DFT results

Formula; Space group; Case; Functional; Static refractive index (HSE06, independent-particle approximation); Static birefringence Δn (HSE06, IPA); observed
rhombohedral FeF3; R-3c; wavelength: 193; HSE06 with independent particles, at long wavelengths; 1.55; 0.005; refractive index = 1.54 (rhombohedral, single crystal, at 525 nm)
cubic ZrOS; -; wavelength: 155; HSE06 with independent particles, at long wavelengths; 2.51; 0.000; -
ordered Al2Ge0.5Si0.5Te; I-42m; wavelength: 248; HSE06 with independent particles, at long wavelengths; 3.03; 0.034; -
Ti2AgLaO6; R32; wavelength: 193; HSE06 with independent particles, at long wavelengths; 2.30; 0.022; -
Bi2SnS4; Pnma; wavelength: 193; HSE06 with independent particles, at long wavelengths; 3.26; 0.350; -
CrBiO3; R3c; wavelength: 193; HSE06 with independent particles, at long wavelengths; 2.39; 0.043; -
GaCuGeSiAs4; I-4; wavelength: 193; HSE06 with independent particles, at long wavelengths; 3.44; 0.010; -
GaZnSbTe; R3m; wavelength: 248; HSE06 with independent particles, at long wavelengths; 3.08; 0.047; -
AuNa2P; Cmcm; wavelength: 589; HSE06 with independent particles, at long wavelengths; 3.08; 1.099; -
SnZnO2; Pbca; wavelength: 589; HSE06 with independent particles, at long wavelengths; 2.08; 0.018; -
AlCuGeSiAs4; I-4; wavelength: 193; HSE06 with independent particles, at long wavelengths; 3.31; 0.010; -
LaMgZnNbN4; P31; wavelength: 589; HSE06 with independent particles, at long wavelengths; 2.43; 0.004; -